Computed values

With RPBE, we obtain for the I-covered Ir(111) surface at θ = 0.25 ML (remark: the added element's arrangement is assumed) a work function of 4.12 eV.